Simulation summary

| Compound | Symmetry | Method | Result |
|---|---|---|---|
| MnCo2Ir | Cmcm | DFT-r2SCAN | total magnetic moment per atom 2.17 μB per atom |
| ordered Sc0.8Al0.2N | Pmn21, No. 31 | DFT-r2SCAN | formation energy per atom -2.03 eV atom⁻¹ |